First-principles data

[HSE06 on r2SCAN geometries] amorphous Ga-Zn oxide (Ga:Zn = 5:1), O atom (bonded to 2 Ga and 1 Zn; 3.00 Å from the defect) at interstitial H (charge +1; as a hydroxyl; nearest metals Ga at 2.4 Å, Ga at 2.5 Å, Ga at 2.7 Å, Ga at 3.1 Å and Ga at 3.4 Å) (remark: such values missed their lab check; a learned potential made the glass; includes a lasting rearrangement of the glass): ¹⁷O quadrupolar coupling constant C_Q = 4.77 MHz